Computed values

With harmonic transition-state theory on r²SCAN+rVV10//rev-vdW-DF2, we obtain for the Ru(C2H5)(CO)2* fragmentation step giving Ru(C2H5)(CO)* + CO* on an Ru(10-11) slab (remark: the same calculation in rev-vdW-DF2 missed its lab check on barriers) a log10 k_f(200 °C) in s⁻¹ of 11.6, a log10 k_f(300 °C) in s⁻¹ of 11.8, a log10 k_f(400 °C) in s⁻¹ of 11.9 and a 300 °C reverse rate constant per site at unit coverages, log10(k/s⁻¹) of 10.0.

With harmonic transition-state theory on r²SCAN+rVV10//rev-vdW-DF2, we obtain for SiH4(ads) → SiH3(ads) + H(ads) on Mo(110) at a Si precoverage of 10.7 nm⁻² (lateral cell area: 1.12 nm²) (remark: the same calculation in rev-vdW-DF2 missed its lab check on clean surfaces' barriers) a log10 k_f(200 °C) in s⁻¹ of 9.6, a log10 k_f(300 °C) in s⁻¹ of 9.9, a log10 k_f(400 °C) in s⁻¹ of 10.1, a 300 °C reverse rate constant per site at unit coverages, log10(k/s⁻¹) of 0.3 and a log10 γ at 300 °C, γ = reaction probability per gas-surface collision of -1.7.